DFT results

HSE06 run on PbLa4Se3 in I4/mmm finished: calculated energy gap = 0.00 eV
r2SCAN run on Eu4PdPt3 in Pmm2 finished: g(EF) = 1.21 per eV per atom